Simulation summary

When a Sn–vacancy defect pair (Sn_In–V_Ga) in InGaZnO4 in P2/m, No. 10 (Ga and Zn ordered in rows, charge -1, spin 1/2, on the In site with 6 O at a mean 2.19 Å, about C1 symmetry, nucleus: Sn with 6 O at 2.01 to 2.14 Å, part of the defect, 4.86 Å from the atom with the most spin) is calculated with HSE (remark: the isotropic part lacks core polarization), the isotropic ¹¹⁹Sn hyperfine coupling a is 9.96 MHz and the axial ¹¹⁹Sn hyperfine coupling b (A∥ = a + 2b) is -0.41 MHz. When the gas-phase dissociative ionization e⁻ + AlMe(OSiH3) → AlMe + SiH3O⁺ (rearranged) + 2 e⁻ is calculated with ωB97M-V//ωB97X-D3(BJ) (remark: not checked against measurements), the thermochemical threshold energy at 0 K is 10.23 eV.